* second transition state in the aqueous cleavage of the Si-F bond of Si(OH)2F-F by acid hydrolysis with H3O⁺, 3 further explicit waters, etchant at 1 mol/L, associative path; at this point: 2 H transfers: B3LYP-D4/C-PCM Si-F distance (bond to the leaving group) 1.749 Å, magnitude of the imaginary frequency 654 cm-1
* gas-phase ion-pair formation e⁻ + GaMe(NH2)2 → GaMe(NH2)⁺ + NH2⁻ + e⁻: B2GP-PLYP-D3(BJ)//ωB97X-D3(BJ) (remark: not checked against measurements) thermochemical threshold energy at 0 K 9.46 eV
* clean Cu(111) surface, reaction SiPh(OMe)3 → SiPh(OMe)2* + OMe* (SiPh(OMe)3 = trimethoxy(phenyl)silane), surface cell area 1.48 nm²: optB88-vdW//r2SCAN+rVV10 (remark: not checked against measurements) reaction energy (from the separated reactants to the adsorbed products) -0.19 eV
* gaseous Sb(OMe)2, name: dimethoxoantimony: binary-encounter-Bethe (BEB) theory on Hartree-Fock orbitals with an ωB97M-V threshold (remark: not checked against measurements) electron-impact ionization rate coefficient (Maxwellian electrons, kT = 2 eV) 5.1e-16 m³/s, electron-impact ionization rate coefficient (Maxwellian electrons, kT = 3 eV) 3.1e-15 m³/s, electron-impact ionization rate coefficient (Maxwellian electrons, kT = 5 eV) 1.7e-14 m³/s, electron-impact ionization rate coefficient (Maxwellian electrons, kT = 10 eV) 8.6e-14 m³/s
* bare monoclinic HfO2(-111), C atom (in C2H5S; bonded to 3 H and C) of reacted EtSH (split into C2H5S (on Hf) and H (on O)), coverage 0.76 per nm²: HSE06 ΔSCF on r2SCAN+rVV10 geometries (remark: its lab check passed, but had no case like this; other products may be lower) core-level C 1s binding energy (from the vacuum level of the adsorbate-free surface, calibrated to one measured line) 289.88 eV
* AlN:Zn,Ti (25 and 25 cat%, respectively), layered hexagonal structure with the layers fixed flat, unstressed, disorder represented by a single Al24Zn12Ti12N48 quasirandom cell: DFT (PBEsol) (remark: not checked against measurements) energy relative to the wurtzite phase 86.6 meV per formula unit
* amorphous In-Ga oxide (In:Ga = 1:2), O atom (neighbours Ga at 1.83 Å (which has 4 O), In at 2.09 Å (4 O), Ga at 2.11 Å (5 O); 2.02 Å from the defect) at an O vacancy (charge +1; the missing O was bonded to 1 In and 2 Ga; nearest metals In at 1.9 Å, Ga at 1.9 Å, Ga at 2.3 Å, Ga at 3.1 Å and Ga at 3.7 Å): HSE06 on r2SCAN geometries (remark: a learned potential made the glass; this form is never the stable one in HSE06) net s spin on the atom (in its PAW sphere) 0.007 electrons, net p spin on the atom (in its PAW sphere) 0.057 electrons
* the reaction CH3CH2I* → C2H5* + I* on Ir(111): r2SCAN+rVV10//rev-vdW-DF2 (remark: not checked against measurements) reaction energy (each species adsorbed separately) -1.45 eV
* CH3CH2CH3_ad → CH3CH2CH2_ad + H_ad on Al-terminated γ-TiAl (110): r2SCAN+rVV10//rev-vdW-DF2 (remark: the same calculation in rev-vdW-DF2 missed its lab check; the slab's lower magnetic state isn't used) activation barrier from the adsorbed reactant 1.52 eV, energy of the transition state relative to the gas-phase reactant 1.26 eV
* amorphous Si2N2O with 1.7 NH2, 3.4 OH and 3.4 NH per nm², reaction O-H* + GeCl4 → O-GeCl3* + HCl, 1.18 nm² cell: HSE06-D3(BJ)//r2SCAN+rVV10 (remark: r2SCAN+rVV10 missed its lab check on barriers; includes a surface proton's move; its edge-sharing tetrahedra may be unusually reactive; one patch of a glass that a learned potential made; the slab has a lower form) activation barrier (from the adsorbed state) 0.87 eV
* a-InGaZnO4 obtained at a quenching rate of 3 K ps⁻¹, O atom (bonded to 1 In, 2 Ga and 1 Zn; 3.53 Å from the defect) at interstitial H (charge -1; as a hydroxyl; nearest metals Zn at 2.5 Å, Ga at 2.7 Å, Ga at 2.8 Å, Zn at 2.8 Å and In at 2.9 Å): LAK on r2SCAN geometries (remark: such values missed their lab check; a learned potential made the glass; metals trap two of the electrons, and in HSE06 such forms are almost never as stable as charge +1) quadrupole coupling C_Q of ¹⁷O 2.92 MHz
* amorphous indium gallium zinc oxide with an atomic ratio of In:Ga:Zn = 3:1:1, O atom (neighbours Zn at 1.95 Å (which has 4 O), Zn at 1.96 Å (4 O), Zn at 1.97 Å (4 O), In at 2.11 Å (6 O); 2.91 Å from the defect) at an O vacancy holding one H (charge +1; as H on metal; the missing O was bonded to 2 In and 2 Zn; nearest metals Zn at 1.8 Å, In at 2.2 Å, Zn at 2.6 Å, In at 3.1 Å and Ga at 3.1 Å): HSE06 ΔSCF on r2SCAN geometries (remark: not checked against measurements; a learned potential made the glass; without the cell's charged background, about 0.2 eV higher per unit of positive charge) core-level O 1s binding-energy shift (relative to its element's mean in the defect-free film) 0.14 eV
* zinc-blende AlP in F-43m, F on P's site, charge +2, F relaxed off the site, no free-carrier scattering, 1e20 defects/cm³: PBEsol (partly with r2SCAN force constants) + T-matrix and Boltzmann transport (remark: the same calculation in r2SCAN missed its lab check on dopants that give free carriers) lattice thermal conductivity at 300 K (with only the defect's mass change) 78.4 W/(m K)
* free pair of neutral niobium and cadmium atoms, lowest-energy electronic solution found, vs. two non-interacting atoms: scalar-relativistic CCSD(T) (remark: not checked against measurements) interaction energy (1.6 Å apart) 19.69 eV, interaction energy (1.8 Å apart) 9.098 eV, interaction energy (2 Å apart) 3.933 eV, interaction energy (2.2 Å apart) 1.467 eV, interaction energy (2.6 Å apart) -0.163 eV, interaction energy (2.8 Å apart) -0.365 eV
* coherently strained Ru film on clean Ti-terminated TiN(111), 3-monolayer film: r2SCAN+rVV10 (remark: the slab's magnetism may be an artefact) work function 4.58 eV, shortest distance from the first layer to substrate Ti 2.71 Å, Bader charge per atom of the first layer -0.66 e, magnitude of the top layer's Hirshfeld spin moment per atom 0.00 μB, top layer's d-band centre relative to the Fermi level -1.44 eV
* the gas-phase silylation MoF5 + SiH4 → Mo(SiH3)F4 + HF: ωB97X-D3(BJ) reaction entropy at 298 K and 1 bar 13.5 J/(mol K), zero-point contribution to the reaction enthalpy 1.5 kJ/mol
* benzene adsorbed on bare α-MoO3(010), not dissociated, surface concentration 0.77E14 cm-2: r2SCAN+rVV10 net Bader charge on the adsorbate 0.07 e, vacuum level shift on adsorption -0.16 eV
* MgO in Fm-3m, vacancy of O, charge +1, spin 1/2, about Oh symmetry, nucleus: O with 6 Mg at 2.10 to 2.11 Å, 3.57 Å from the atom with the most spin, mean of 24 alike: r2SCAN on HSE06 geometries (remark: in a test radical the isotropic part was over 25% off the all-electron value) isotropic ¹⁷O hyperfine coupling a -0.79 MHz, axial ¹⁷O hyperfine coupling b (A∥ = a + 2b) -0.10 MHz
* a-SiO2 slab with 4.1 surface OH per nm², tetrakis(tert-butoxo)hafnium adsorbed on a full inhibitor layer of (dimethylamino)trimethylsilane (bound by SiMe3(NMe2) + H* → SiC3H9* + C2H7N; 2.8 per nm²), less one molecule per cell,, surface cell area 1.45 nm²: optB88-vdW//r2SCAN+rVV10 (remark: not checked against measurements; one patch of a glass that a learned potential made; the slab has a lower form) molecular adsorption energy (negative if bound) -1.38 eV
* RuAl in Pm-3m, free-standing 1.9 nm thick (110) film, 9 atomic layers, with 7.9 F atoms/nm² adsorbed in an ordered layer on the top face: DFT (r2SCAN) height of F above the film's highest atom 1.28 Å, shortest distance from adsorbed F to Al 1.97 Å
* gaseous CaI, name: calcium monoiodide: PBE0-D3(BJ)//ωB97X-D3(BJ) (remark: not checked against measurements; probably a little low, as the bonds to iodine come out too short) vertical electron affinity 1.16 eV, anion vertical detachment energy 1.25 eV
* CdTe (cadmium telluride) in F-43m, #216, intrinsic SF on (111), 3% out-of-plane tensile strain, with work against the resulting constant stress counted in the energy: DFT (r2SCAN) (remark: not checked against measurements) fault energy 6.4 mJ/m²
* gaseous SiMe2F, name: fluorodimethylsilicon: ωB97M-V//ωB97X-D3(BJ) root-mean-square radius of the orbital emptied by vertical ionization 1.7 Å
* amorphous indium gallium zinc oxide with an atomic ratio of In:Ga:Zn = 2:3:1, O atom (bonded to 2 Ga and 1 Zn; 3.34 Å from the defect) at an O vacancy holding one H (charge +1; as H on metal; the missing O was bonded to 1 In, 2 Ga and 1 Zn; nearest metals Ga at 2.0 Å, Ga at 2.2 Å, Zn at 2.2 Å, In at 2.6 Å and Ga at 2.9 Å): LAK on r2SCAN geometries (remark: such values missed their lab check; a learned potential made the glass; includes a lasting rearrangement of the glass) quadrupole coupling C_Q of ¹⁷O 4.53 MHz
* freestanding Ga2O3 membrane with (001) faces and 6 cation layers, taken from the β polymorph (C2/m), indexed on a 12.2 × 3.0 × 5.8 Å cell, 2×1 cell, with 1 × (3 O replaced by 2 N) on each face per 37 Å² cell: r2SCAN+rVV10 (remark: not checked against measurements) mean bond length of N bound to 4 cations (inside the film) 1.91 Å, mean Bader charge of N bound to 4 cations (inside the film) -1.58 e
* selenium diffusion in bulk face-centered cubic silver: RPBE (remark: the same calculation in r2SCAN missed its lab check) energy of the substitutional Se above the most stable state of Se there 0.00 eV, energy of the pair of substitutional Se and a vacancy on Ag sites above the most stable state of Se there 0.46 eV
* a-In-Zn-O (cation ratio In:Zn = 1:2), O atom (bonded to 2 In and 2 Zn; 3.82 Å from the defect) at an O vacancy holding one H (charge +1; as H on metal; the missing O was bonded to 1 In and 2 Zn; nearest metals Zn at 1.9 Å, In at 2.0 Å, Zn at 2.0 Å, In at 3.2 Å and Zn at 3.3 Å): LAK on r2SCAN geometries (remark: such values missed their lab check; a learned potential made the glass) quadrupole coupling C_Q of ¹⁷O -2.75 MHz
* gaseous Si(CH2SiMe3)F3, name: trifluoro(trimethylsilylmethyl)silane: ωB97M-V//ωB97X-D3(BJ) (remark: the ion is at best metastable) Si 3p share of the extra electron's orbital in the relaxed anion 41 %, Si 3s share of the extra electron's orbital in the relaxed anion 24 %, F 2p share of the extra electron's orbital in the relaxed anion 18 %, share of the extra electron's orbital in the relaxed anion that lies outside the free atoms' occupied shells 9 %, root-mean-square radius of the extra electron's orbital in the relaxed anion 1.9 Å
* the aqueous cleavage of the Si-O bond of Si(OH)2-O in the ring Si(OH)2O(SiH2O)3 (a cluster model of SiO2) by water (helped by H3PO4), 3 further explicit waters, etchant at 1 mol/L, associative path: PBE0-D3(BJ)/SMD//B3LYP-D4 (remark: this method missed its lab check; in ωB97M-V/SMD it lies below a neighboring minimum, so is no barrier from that side) Gibbs energy of the first transition state relative to the separated reactants (Si-O forms and H transfer, 25 °C) 78.7 kJ/mol, Gibbs energy of the second transition state relative to the separated reactants (H transfer, 25 °C) 84.5 kJ/mol
* magnesium- and zirconium-codoped wurtzite GaN, with 16.7% and 16.7% of cation sites occupied, respectively, 0 GPa, one Ga32Mg8Zr8N48 quasirandom supercell, lowest of the unconstrained ferroelectric switching paths found, 48 formula units: DFT (PBEsol) (remark: not checked against measurements) switching barrier 84.2 meV per formula unit
* one Nb atom on free-standing graphene with a six-atom hole (one ring) whose 6 rim atoms are replaced by O: r2SCAN+rVV10 (remark: not checked against measurements; the atom falls into the opening, which then holds it; a hop in from further out wasn't calculated; leaving the opening costs more) barrier to pass through the sheet from where it lands 0.00 eV
* a-Al2O3 slab with 7.2 surface OH per nm², octylphosphonic acid adsorbed, surface cell area 2.22 nm²: transition-state theory on optB88-vdW//r2SCAN+rVV10 (remark: not checked against measurements; includes a surface proton's move; one patch of a glass that a learned potential made; the slab has a lower form) Arrhenius activation energy of molecular desorption (250 °C) 2.94 eV, log10 of the rate constant of molecular desorption in s⁻¹ (150 °C) -12.3, log10 of the rate constant of molecular desorption in s⁻¹ (250 °C) -5.6, log10 of the rate constant of molecular desorption in s⁻¹ (350 °C) -1.1, log10 of the rate constant of molecular desorption in s⁻¹ (450 °C) 2.2